1. NbWTeS3, two-dimensional structure: PW91 (remark: doubtful) work function 4.83 eV